r2SCAN meta-GGA predicts that Ca4Pd3Pt (P4/mmm) has a Re(ε) at 633 nm of -12 and an ε2 at 633 nm of 9.8.
r²SCAN+rVV10 gives Ag3RbBr4 (I-42m) an effective mass of electrons of 0.27 m₀.
r2SCAN meta-GGA predicts that CuLaCaGe3 (Fmmm) has a 11 component of the elastic stiffness tensor in Voigt notation of 163 GPa, a 12 component of the elastic stiffness tensor in Voigt notation of 33.4 GPa, a 13 component of the elastic stiffness tensor in Voigt notation of 54.3 GPa, a 22 component of the elastic stiffness tensor in Voigt notation of 116 GPa, a 23 component of the elastic stiffness tensor in Voigt notation of 29.7 GPa and a 33 component of the elastic stiffness tensor in Voigt notation of 162 GPa.
HSE06 hybrid DFT gives MoCaF6 (R-3) a computed minimum direct band gap of 2.37 eV.